Simulation summary

With DFT (LDA), we obtain for CuZnO2 [P3m1] a lattice parameter along the a axis of 3.143 Å and a lattice constant c of 5.195 Å. In the lab, AuAgZn2 (Fm-3m) shows a = 6.296 Å (L2_1 Cu2MnAl type, slow cooled to room temperature). With DFT-PBEsol, we obtain for AuAgZn2 [Fm-3m] a lattice parameter along the a axis of 6.241 Å, a ρ of 11.90 g/cm3, a mean nearest-neighbour distance of 2.703 Å and a minimum interatomic distance of 2.703 Å. With PBE+D3(BJ), we obtain for BiSbTe3 [P21/m] a lattice parameter along the a axis of 7.496 Å, a cell parameter along the b axis of 4.321 Å, a lattice constant c of 10.46 Å, a ρ of 7.191 g/cm3, a mean nearest-neighbour distance of 3.028 Å and a cell angle beta (conventional cell) of 103.4 °. With DFT-PBEsol, we obtain for a slab model of the (101) surface of copper(II) oxide (CuO) (≈8-Å-thick layer) a lattice parameter along the a axis of 2.898 Å, a cell parameter along the b axis of 5.867 Å, a mean nearest-neighbour distance of 1.855 Å and a z_max − z_min of the atomic positions of 6.053 Å. In experiments on Nb3Te4 (P63/m), a = 10.671, c = 3.647 Å. Calculations on Nb3Te4 [P63/m] with DFT-PBE yield a lattice parameter along the a axis of 10.82 Å, a lattice constant c of 3.657 Å, a ρ of 7.067 g/cm3, a mean nearest-neighbour distance of 2.819 Å and a minimum interatomic distance of 2.803 Å. Calculations on the point defect P_As in antifluorite Rh2As (on 1 of 8 sublattice sites) with DFT-r2SCAN yield a lattice parameter along the a axis of 5.673 Å, a mean dopant-site bond length (CN = 8) of 2.405 Å and a relative change in volume per atom of -1.177 %. With DFT-PBE, we obtain for the point defect Se_Br in ScV2N2Br [P-6m2] (on 1 of 4 sublattice sites) a lattice parameter along the a axis of 3.123 Å, a lattice constant c of 9.343 Å, a mean dopant-site bond length (CN = 2) of 2.327 Å and a relative change in volume per atom of -0.372 %. With DFT-r2SCAN, we obtain for a 2D form of PtSTe a lattice parameter along the a axis of 3.772 Å, a mean nearest-neighbour distance of 2.528 Å, a z_max − z_min of the atomic positions of 2.639 Å and an average distance between S and its 3 nearest neighbours of 2.487 Å.